Computed values

ωB97M-V//ωB97X-D3(BJ) run on gas-phase silylation TiCpCl3 + SiH4 → Ti(SiH3)Cl3 + CpH (remark: not checked against measurements) finished: reaction enthalpy at 298 K = 180.9 kJ/mol, Gibbs energy of reaction at 100 °C and 1 bar = 168.4 kJ/mol, Gibbs energy of reaction at 200 °C and 1 bar = 165.5 kJ/mol, Gibbs energy of reaction at 300 °C and 1 bar = 162.6 kJ/mol, Gibbs energy of reaction at 400 °C and 1 bar = 159.8 kJ/mol
r2SCAN+rVV10//PBE0-D3(BJ) run on the gas-phase reaction CF2CCHC(CF2)OH → CF2CCHC(CF2)O + H finished: reaction enthalpy at 298 K = 320.9 kJ/mol
CCSD(T)//PBE0-D3(BJ) run on the gas-phase reaction Al(Me-amd)(CH3)2 → Al(CH3NC(CH3)NCH2)(CH3)2 + H, Me-amd: N,N'-dimethylacetamidinate (remark: not checked against measurements) finished: reaction enthalpy at 298 K = 368.4 kJ/mol
ωB97M-V//PBE0-D3(BJ) run on the gas-phase reaction V(OiPr)4 → VH(OiPr)3 + Me2CO (remark: not checked against measurements) finished: reaction enthalpy at 298 K = 179.4 kJ/mol, Gibbs energy of reaction at 298 K and 1 bar = 119 kJ/mol, Gibbs energy of reaction at 500 K and 1 bar = 76 kJ/mol, Gibbs energy of reaction at 700 K and 1 bar = 34 kJ/mol
rev-vdW-DF2//PBE0-D3(BJ) run on the gas-phase reaction SiH3CH2CHCH2 → CH3CHCH2 + SiH2 (remark: not checked against measurements) finished: reaction enthalpy at 298 K = 220.5 kJ/mol
ωB97M-V//PBE0-D3(BJ) run on the gas-phase reaction Ru(acac)3 → Ru(acac)2 + acac, acac: acetylacetonate (remark: not checked against measurements) finished: reaction enthalpy at 298 K = 312.3 kJ/mol
ωB97M(2)//PBE0-D3(BJ) run on the gas-phase reaction SeEt2 + NH3 → SeEt(NH2) + C2H6 (remark: not checked against measurements) finished: reaction enthalpy at 298 K = 39.0 kJ/mol
CCSD(T)//ωB97X-D3(BJ) run on gas-phase protolysis Ni(CH2CHCH2)Cp + HCl → Ni(CH2CHCH2)Cl + CpH (remark: the same calculation in ωB97M-V missed its lab check on transition metals' reaction enthalpies; a large T1 diagnostic) finished: reaction enthalpy at 298 K = 66.7 kJ/mol
CCSD(T)//PBE0-D3(BJ) run on gas-phase reaction SbH2Ph → SbH + C6H6 (remark: not checked against measurements) finished: reaction enthalpy at 298 K = 65.1 kJ/mol
r2SCAN-D4//PBE0-D3(BJ) run on gas-phase reaction MoCpMe(CO)3 + H2 → MoCpH(CO)3 + CH4 (remark: not checked against measurements) finished: reaction enthalpy at 298 K = -92.7 kJ/mol
PW6B95-D3(BJ)//ωB97X-D3(BJ) run on gas-phase reaction Hf(N(CH3)2)4 + Si(NH2)4 → Hf(NHSi(NH2)3)(N(CH3)2)3 + HN(CH3)2, second reactant: a molecular model of an amino group; surface modeled: silicon nitride (remark: not checked against measurements; the new group bends back onto the metal, which a surface may not allow) finished: reaction enthalpy at 298 K = -45.9 kJ/mol
CCSD(T)//PBE0-D3(BJ) run on the gas-phase reaction La(OiPr)3 + NH3 → La(NH2)(OiPr)2 + iPrOH (remark: not checked against measurements) finished: reaction enthalpy at 298 K = 89.5 kJ/mol
PBE0-D3(BJ) run on gas-phase reaction Ti(N(CH3)2)3Cp → Ti(N(CH3)2)2Cp + N(CH3)2 (remark: not checked against measurements) finished: reaction enthalpy at 298 K = 256.2 kJ/mol, reaction entropy at 298 K and 1 bar = 202 J/(mol K)
PW6B95-D3(BJ)//ωB97X-D3(BJ) run on gas-phase reaction Si(CH3)3(N(CH3)2) + cyclo[NHSiH2NHSiH2] → Si(CH3)3(NHSiH2NHSiH2N(CH3)2), second reactant: a molecular model of a silazane ring of two Si; surface modeled: silicon nitride (remark: not checked against measurements; a structure keeps a stray imaginary mode) finished: reaction enthalpy at 298 K = -110.6 kJ/mol
PW6B95-D3(BJ)//ωB97X-D3(BJ) run on the gas-phase addition MoOF4 + HI → Mo(OH)F4I (remark: not checked against measurements) finished: reaction enthalpy at 298 K = 59.8 kJ/mol
PBE0-D3(BJ)//ωB97X-D3(BJ) run on gas-phase ligand exchange RuCp2 + Al(CH3)3 → Ru(CH3)Cp + Al(CH3)2Cp (remark: not checked against measurements) finished: reaction enthalpy at 298 K = 295.6 kJ/mol
RPBE//PBE0-D3(BJ) run on gas-phase reaction H2 → 2 H (remark: not checked against measurements) finished: reaction enthalpy at 298 K = 419.0 kJ/mol
ωB97M(2)//PBE0-D3(BJ) run on gas-phase reaction Ru(CH2CHCH2)2(cod) → RuH(CH2CHCH2)(cod) + CH2CCH2, cod: 1,5-cyclooctadiene (remark: not checked against measurements) finished: reaction enthalpy at 298 K = 260.7 kJ/mol
ωB97M(2)//PBE0-D3(BJ) run on gas-phase reaction PH2(iPr) → PH3 + propene (remark: not checked against measurements) finished: reaction enthalpy at 298 K = 93.3 kJ/mol
ωB97M(2)//PBE0-D3(BJ) run on gas-phase reaction OCHCHCO → CHCHO + CO (remark: not checked against measurements; a species has a lower, rearranged form) finished: reaction enthalpy at 298 K = 319.1 kJ/mol
RPBE//PBE0-D3(BJ) run on gas-phase reaction Rh2Cl2(PF3)4 → Rh2Cl2(PF3)3 + PF3 (remark: not checked against measurements) finished: reaction enthalpy at 298 K = 161.8 kJ/mol
rev-vdW-DF2//PBE0-D3(BJ) run on gas-phase reaction Al(CH3)2Br → Al(CH2)Br + CH4 (remark: not checked against measurements) finished: reaction enthalpy at 298 K = 263.7 kJ/mol
r2SCAN-D4//ωB97X-D3(BJ) run on gas-phase silylation Al(CH3CH(CH3)O)(CH3)2 + Si2H6 → Al(CH3CH(CH3)O)(SiH3)(CH3) + SiH3CH3 (remark: not checked against measurements) finished: reaction enthalpy at 298 K = 3.1 kJ/mol
PW6B95-D3(BJ)//ωB97X-D3(BJ) run on the gas-phase ligand exchange MoCl4 + AlI3 → MoCl3I + AlClI2 (remark: not checked against measurements) finished: reaction enthalpy at 298 K = -18.5 kJ/mol